Simulation summary

Task: estimate the r2SCAN+rVV10 result for LiSrN (P4/nmm).
Answer: energy above competing phases 87 meV/atom

Q: What does r2SCAN+rVV10 give for La2CuSb2 (P-4m2, tetragonal)?
A: The energy above competing phases is 104 meV/atom and the states at Fermi level is 0.35 per eV per atom.

Task: estimate the r2SCAN+rVV10 result for Hg3SbS4Cl (P63mc, hexagonal).
Answer: energy above competing phases 23 meV/atom

Q: What does r2SCAN give for LiZnSb (F-43m)?
A: The energy above competing phases is -48 meV/atom.

Q: What does r2SCAN give for BaPbBr3Cl (Pmc21)?
A: The energy above competing phases is 28 meV/atom.

Task: estimate the r2SCAN result for Cu3Ge4As7 (C2).
Answer: energy above competing phases 7 meV/atom, cohesive energy 3.43 eV/atom and states at Fermi level 0.33 per eV per atom

Task: estimate the r2SCAN result for ScRh2In (Fm-3m, cubic).
Answer: energy above competing phases -45 meV/atom and states at Fermi level 0.16 per eV per atom

Task: estimate the r2SCAN+rVV10 result for LiSr2Sn3 (P6/mmm, hexagonal).
Answer: energy above competing phases 36 meV/atom and states at Fermi level 0.29 per eV per atom